| Formula | Case | Theory | Remark | Percolation threshold energy for long-range hopping above the most stable site, charge state +2 [eV] |
|---|---|---|---|---|
| oxygen vacancy (V_O) in low-density amorphous InGaZnO₄ (ρ = 5.24 g/cm³) | average over samples | HSE06 (relaxed in HSE06) | a learned potential made the glass; not checked against measurements | 1.71 |